DFT results

optB88-vdW gives Mo₈CrW (space group P-1) (remark: doubtful: it includes the strain energy of another functional's geometry) a formation energy referenced to the I4/m phases of Mo₄Cr and Mo₄W of 5.964 meV/atom.